Calculated properties

formula & case & functional & remark & result \\
\hline
OH-terminated amorphous SiO$_2$ (4.1 OH nm⁻²) & reaction O-H* + HfCl4 → O-HfCl3* + HCl at a full inhibitor layer of acetic acid (bound by AcOH + OH* → C2H3O2* + H2O; 3.4 per nm²), 1.45 nm² cell, gas at 10 Pa & transition-state theory on ωB97M-V//r²SCAN+rVV10 & not checked against measurements; one patch of a glass that a learned potential made; the slab has a lower form; with estimated vibrations & Arrhenius activation energy referenced to the adsorbed state at 250 °C 1.20 eV; log10 of the forward rate constant from the adsorbed state (s⁻¹) at 250 °C 1.6; log10 of the reaction probability at 250 °C -2.3 \\
clean Ru(0001) & reaction SiH(NMe2)3 → Si(NMe2)3* + H* (SiH(NMe2)3 = tris(dimethylamino)silane) at a full inhibitor layer of (dimethylamino)trimethylsilane (bound by SiMe3(NMe2) → SiC5H14N* + ½ H2; 1.9 per nm²), 1.57 nm² cell, gas at 10 Pa & transition-state theory on r²SCAN+rVV10 & not checked against measurements; from a constrained structure, not a true saddle; the inhibitors move aside, over an unknown barrier; the top may be a constrained point on the way into the layer; with estimated vibrations & Arrhenius activation energy referenced to the adsorbed state at 250 °C 0.83 eV; log10 of the prefactor of the reaction from the adsorbed state in s⁻¹ at 250 °C 12.1; log10 of the forward rate constant from the adsorbed state (s⁻¹) at 250 °C 4.0; log10 of the reverse rate constant in s⁻¹ at 250 °C -2.5; log10 of the reaction probability at 250 °C -9.8 \\